Calculated properties

We ran DFT (r2SCAN) on trigonal In3O2Sr9(10-10) (P-3m1, no. 164) (outermost layer a half layer of Sr, subsurface Sr) and found that its outer atoms move out from slab middle (Sr) is 0.41 Å.
We ran DFT (r2SCAN) on triclinic CrO5Se(100) (P-1, no. 2) (outermost layer a half layer of O, subsurface Se, O, a half layer of O and O) and found that its outer atoms move out from slab middle (O) is 0.01 Å.
When cubic Ba3MgO(111) (Pm-3m, no. 221) (outermost layer a half layer of O, subsurface Ba3Mg) is calculated with r2SCAN+rVV10, the outer atoms move out from slab middle (O) is -0.68 Å.
When the (10-10) surface of IrO3 (P6322) (ending in half a plane of O over IrO2) is calculated with DFT (r2SCAN), the outer atoms move out from slab middle (O) is 0.31 Å.
We ran r2SCAN+U on the (10-10) surface of SrZnNiF6 (P-31c) (ending in 4 F over ZnNi) and found that its outer atoms move out from slab middle (F) is 0.02 Å.
When the (01-12) surface of Bi6VO12 (R-3) (ending in O over Bi and O) is calculated with DFT (r2SCAN), the outer atoms move out from slab middle (O) is -0.12 Å.
When the (110) surface of Ba4Ga4SnSe12 (P-421c) (ending in Se over Ga, Se and Se) is calculated with r2SCAN+rVV10, the outer atoms move out from slab middle (Se) is 0.17 Å.
When the (011) surface of Ba2Ru7O18 (P-1) (ending in O (out of 3 O) over O, Ru, 2 O (out of 3 O) and Ru) is calculated with DFT (r2SCAN), the outer atoms move out from slab middle (O) is -0.14 Å.
We ran DFT (r2SCAN) on tetragonal GaIr2SiSr(112) (P4/nmm, no. 129) (outermost layer Si, subsurface Ir) and found that its outer atoms move out from slab middle (Si) is -0.25 Å.
We ran DFT (r2SCAN) on cubic B6Gd(110) (Pm-3m, no. 221) (outermost layer a half layer of GdB2, subsurface 2 B) and found that its outer atoms move out from slab middle (Gd) is -0.39 Å and its outer atoms move out from slab middle (B) is -0.06 Å.
When the (001) surface of Y2VO5 (C2/c) (ending in YO over O) is calculated with r2SCAN+U, the outer atoms move out from slab middle (O) is -0.08 Å and the outer atoms move out from slab middle (Y) is -0.30 Å.
We ran DFT (r2SCAN) on tetragonal Au3GeSr(100) (P4/nmm, no. 129) (outermost layer a half layer of Au, subsurface SrAuGe) and found that its outer atoms move out from slab middle (Au) is -0.37 Å.
We ran r2SCAN+rVV10 on monoclinic Ag2BaS2Se2Sn(10-1) (C2, no. 5) (outermost layer SeS, subsurface Ag) and found that its outer atoms move out from slab middle (S) is -0.02 Å and its outer atoms move out from slab middle (Se) is 0.06 Å.
We ran DFT (r2SCAN) on the (100) surface of Zn3BeSe4 (P-43m) (ending in half a plane of Zn over 2 Se) and found that its outer atoms move out from slab middle (Zn) is -1.17 Å.
We ran DFT (r2SCAN) on orthorhombic BaCoOS(130) (Cmcm, no. 63) (outermost layer Co, subsurface Ba) and found that its outer atoms move out from slab middle (Co) is -0.49 Å.
When the (001) surface of YRh4Si2 (Pnma) (ending in Rh over Si) is calculated with DFT (r2SCAN), the outer atoms move out from slab middle (Rh) is -0.29 Å.
When the (010) surface of euclase (AlBeHO5Si) (outermost layer BeOH, subsurface O) is calculated with DFT (r2SCAN), the outer atoms move out from slab middle (Be) is -0.33 Å, the outer atoms move out from slab middle (O) is -0.06 Å and the outer atoms move out from slab middle (H) is -0.04 Å.
We ran r2SCAN+rVV10 on monoclinic F7H8N2Pa(100) (P21/c, no. 14) (outermost layer a half layer of H2F2, subsurface H) and found that its outer atoms move out from slab middle (H) is 0.36 Å and its outer atoms move out from slab middle (F) is 0.01 Å.
We ran DFT (r2SCAN) on hexagonal NiScSn(10-10) (P-62m, no. 189) (outermost layer Sc, subsurface Ni) and found that its outer atoms move out from slab middle (Sc) is -0.13 Å.
We ran DFT (r2SCAN) on tetragonal LaOSn(100) (P4/nmm, no. 129) (outermost layer LaOSn, subsurface LaOSn) and found that its outer atoms move out from slab middle (La) is -0.10 Å, its outer atoms move out from slab middle (Sn) is -0.64 Å and its outer atoms move out from slab middle (O) is 0.02 Å.
We ran DFT (r2SCAN) on orthorhombic O3RhY(100) (Pnma, no. 62) (outermost layer 2 O, subsurface Y) and found that its outer atoms move out from slab middle (O) is -0.12 Å.
When tetragonal ordered BeSe0.5S0.5(110) (I-42d, no. 122) (outermost layer Be2SeS, subsurface Be2SeS) is calculated with DFT (r2SCAN), the outer atoms move out from slab middle (Be) is -0.40 Å, the outer atoms move out from slab middle (Se) is 0.16 Å and the outer atoms move out from slab middle (S) is 0.05 Å.
When orthorhombic Ba5N6Si2(001) (P212121, no. 19) (outermost layer Ba, subsurface BaN) is calculated with DFT (r2SCAN) (remark: The ionisation energy lies outside the usual range, so it may be wrong), the outer atoms move out from slab middle (Ba) is -0.01 Å.
When orthorhombic GeLi4O4(111) (Cmcm, no. 63) (outermost layer Li, subsurface O and 2 Li) is calculated with DFT (r2SCAN), the outer atoms move out from slab middle (Li) is -0.42 Å.